First-principles data

Compound, Symmetry, Theory, E_form [eV atom⁻¹]
Sc2TiZnC, P4/mmm, HSE06 hybrid DFT, -0.5